## low-density non-crystalline InGaZnO₄ (mass density 5.53 g/cm³), O atom (bonded to 1 In, 1 Ga and 2 Zn; 3.21 Å from the defect) at interstitial H (charge +1; as a hydroxyl; nearest metals Ga at 2.3 Å, Zn at 2.6 Å, Zn at 2.7 Å, Ga at 2.9 Å and In at 3.1 Å)
r2SCAN results
remark: such values missed their lab check; a learned potential made the glass
¹⁷O quadrupole coupling constant (C_Q): -3.88 MHz
quadrupole asymmetry parameter η: 0.26